Computed values

We ran GGA-PBEsol on ordered Mo0.25W0.75O3 (Pm) ((001) in-plane biaxial strain of +1.6%, no out-of-plane cell relaxation) (remark: without LO-TO splitting) and found that its highest Γ-point phonon frequency is 992 cm-1.